Calculations on a Pt substitutional on Ta in B-Ta$_2$O$_5$ (C2/c, no. 15) with G0W0 from r²SCAN + r²SCAN relaxation energies (remark: spin-orbit coupling matters here, and is left out; less sure for a partly filled d or f shell; an unsure finite-size correction; the host's gap is unsure; not converged with the cell's size; not checked against measurements) yield a (5-/3-) charge transition level above the VBM of 4.51 eV.
With DFT (r2SCAN), we obtain for a N substitutional on O adjacent to a Si substitutional on La in hexagonal La$_2$O$_3$ (global-minimum configuration found for each charge state) (remark: not checked against measurements) a lowest principal value of the elastic dipole tensor for q = -2, E$_F$ = E$_{VBM}$ (positive = expansive) of 2.3 eV, a second-largest principal value of the elastic dipole tensor P$_{ij}$ at q = -2 with the Fermi level at the valence band edge (positive sign for expansion) of 4.9 eV and a largest principal value of the elastic dipole tensor in charge state -2 with the Fermi level at the VBM (positive for lattice expansion) of 9.7 eV.
Calculations on the cluster-model (Si10, H-capped, (100)-like) edge Si(OH)$_2$-Si bond under oxidation by H$_2$O$_2$ with HF in aqueous solution (extra explicit H2O: 3, etchant: 1 M and preassociated, oxidation: multistep) with ωB97M-V/C-PCM//B3LYP-D4 (remark: this method missed its lab check) yield an overall free-energy barrier ΔG‡ (25 °C, largest climb from the reactants or any earlier minimum) of 90.5 kJ/mol and a log10(k$_{Eyring}$/s⁻¹) per bond at 25 °C with 1 mol/L pre-associated etchant of -3.1.
With RPBE//rev-vdW-DF2, we obtain for MoCp(CO)2(NO) adsorbed on Mo(110) precovered with 4.6 O per nm² (A = 1.75 nm²) (remark: the same calculation in rev-vdW-DF2 missed its lab check on clean surfaces; an adsorbed state may be short-lived; it may split as it lands) a change in adsorption energy relative to the clean surface (positive = weaker binding) of 0.23 eV.
Calculations on an N atom (bonded to 2 H and C, and to Hf of the surface; donating an H bond to O) of intact adsorbed aniline on hydroxylated m-HfO$_2$(-111) with 2.3 terminal OH, 2.3 bridging OH and 2.3 H$_2$O per nm² (coverage 0.76 × 10¹⁴ cm⁻²) with r²SCAN on r²SCAN+rVV10 geometries yield a ground-state Bader charge of N of -1.32 e, an atoms-in-molecules (AIM) charge on N with the core vacancy present and its charge counted of -1.31 e and an increase in the adsorbate's Bader electron population with the core hole (an overestimate of the charge transfer) of 0.16.
Calculations on the reaction Hf* + 4 F* + 3 HCl(g) → Hf vacancy + HfFCl3(g) + 3 HF(g) at a top Hf atom (originally bonded to 6 F) on HfF$_4$(-111) (cell area 1.78 nm²) with RPBE//r²SCAN+rVV10 (remark: r2SCAN+rVV10 missed its lab check on which materials etch) yield an energy change of the overall reaction per etched atom of 1.82 eV.
Calculations on SiF$_3$* → SiF$_2$* + F* on Rh(100) with rev-vdW-DF2 (remark: this method missed its lab check) yield an E$_a$ from the adsorbed reactant of 1.13 eV.
With rev-vdW-DF2, we obtain for TaI$_5$/Si-terminated TaSi$_2$(10-12) with an H precoverage of 13.8 nm⁻² (A = 1.53 nm²) a net QTAIM charge on the adsorbate of -0.05 e, a ΔΦ$_{ads}$ of 0.27 eV and a highest harmonic vibrational frequency of the adsorbate of 200 cm-1.